DFT results

Q: What does a search for hops corrected in HSE06 (with a learned potential, which alone relaxed some or all structures) give for WMo2O6 in No. 136 (remark: here with no correction for the supercell's size)?
A: The copper interstitial migration energy along the most favorable pathway (HSE06) is 0.518 eV.

Q: What does a search for hops corrected in HSE06 (with a learned potential, which alone relaxed some or all structures) give for Gd4N2Se3 in C2/m (ion: Cu, by: interstitial, directions: 1) (remark: here with no correction for the supercell's size)?
A: The copper interstitial migration energy along the most favorable pathway (HSE06) is 0.883 eV.

Task: estimate the HSE06 (on a learned potential's structures, which DFT didn't relax again where its forces were small, with any size correction from that potential's own relaxations, and in HSE06's lattice) result for GdBiO3 in No. 148.
Answer: copper interstitial migration energy along the most favorable pathway (HSE06) 0.74 eV

Q: What does a search for hops corrected in HSE06 (with a learned potential, which alone relaxed some or all structures) give for ZrGe2O6 in No. 15 (ion: Cu, by: interstitial, directions: 1) (remark: here with no correction for the supercell's size)?
A: The copper interstitial migration energy along the most favorable pathway (HSE06) is 0.473 eV.

Q: What does a search for hops corrected in HSE06 (with a learned potential, which alone relaxed some or all structures) give for Hf2SnO6 in No. 12?
A: The copper interstitial migration energy along the most favorable pathway (HSE06) is 0.164 eV.

Task: estimate the HSE06 (on a learned potential's structures, which DFT didn't relax again where its forces were small, with any size correction from that potential's own relaxations, and in HSE06's lattice) result for La2Pd2O5 in No. 84.
Answer: copper interstitial migration energy along the most favorable pathway (HSE06) 2.096 eV

Q: What does HSE06 (on a learned potential's structures, which DFT didn't relax again where its forces were small, with any size correction from that potential's own relaxations, and in HSE06's lattice) give for RbInMo2O8 (rubidium indium molybdate) in No. 164 (remark: here with no correction for the supercell's size)?
A: The copper interstitial migration energy along the most favorable pathway (HSE06) is 0.406 eV.

Task: estimate the HSE06 (on a learned potential's structures, which DFT didn't relax again where its forces were small, with any size correction from that potential's own relaxations, and in HSE06's lattice) result for β-nickel oxalate.
Answer: copper interstitial migration energy along the most favorable pathway (HSE06) 0.77 eV

Task: estimate the HSE06 (on a learned potential's structures, which DFT didn't relax again where its forces were small, with any size correction from that potential's own relaxations, and in HSE06's lattice) result for Ca2LaTaO6 in Pc.
Answer: copper interstitial migration energy along the most favorable pathway (HSE06) 0.807 eV

Q: What does HSE06 (on a learned potential's structures, which DFT didn't relax again where its forces were small, with any size correction from that potential's own relaxations, and in HSE06's lattice) give for HfSnO4 in No. 65?
A: The copper interstitial migration energy along the most favorable pathway (HSE06) is 0.123 eV.

Q: What does a search for hops corrected in HSE06 (with a learned potential, which alone relaxed some or all structures) give for Hf2N2S in No. 71?
A: The copper interstitial migration energy along the most favorable pathway (HSE06) is 0.351 eV.

Q: What does HSE06 (on a learned potential's structures, which DFT didn't relax again where its forces were small, with any size correction from that potential's own relaxations, and in HSE06's lattice) give for Ag4Bi2O5 in No. 52?
A: The copper interstitial migration energy along the most favorable pathway (HSE06) is 0.871 eV.

Task: estimate the a search for hops corrected in HSE06 (with a learned potential, which alone relaxed some or all structures) result for α-Al4SiC4 (remark: here with no correction for the supercell's size).
Answer: copper interstitial migration energy along the most favorable pathway (HSE06) 0.713 eV

Task: estimate the HSE06 (on a learned potential's structures, which DFT didn't relax again where its forces were small, with any size correction from that potential's own relaxations, and in HSE06's lattice) result for Ba2Bi2O5 in P21/c.
Answer: copper interstitial migration energy along the most favorable pathway (HSE06) 0.705 eV

Q: What does a search for hops corrected in HSE06 (with a learned potential, which alone relaxed some or all structures) give for BaSrV4N8 in No. 162 (ion: Cu, by: interstitial, directions: 1)?
A: The copper interstitial migration energy along the most favorable pathway (HSE06) is 0.599 eV.

Task: estimate the HSE06 (on a learned potential's structures, which DFT didn't relax again where its forces were small, with any size correction from that potential's own relaxations, and in HSE06's lattice) result for AlVO3 in No. 148 (remark: here with no correction for the supercell's size).
Answer: copper interstitial migration energy along the most favorable pathway (HSE06) 1.681 eV